Simulation summary

[r2SCAN+rVV10] silanol-terminated SiO2 (α-cristobalite, (101) face) with 4.9 single ≡Si–OH sites per nm², surface O atom (bonded to Si, and to Hf of the adsorbate; 0.3 Å below the adsorbate-free surface's top heavy atom) beside the adsorbed product of the step O-Hf(C5H5)2Cl* + H2O → O-Hf(C5H5)2(OH)* + HCl (earlier: HfCp2Cl2 binds at O-H and loses Cl as HCl), coverage 0.61 per nm² (remark: the product may have lower forms): bond length O-Si = 1.59 Å, bond length O-Hf (to the adsorbate) = 1.97 Å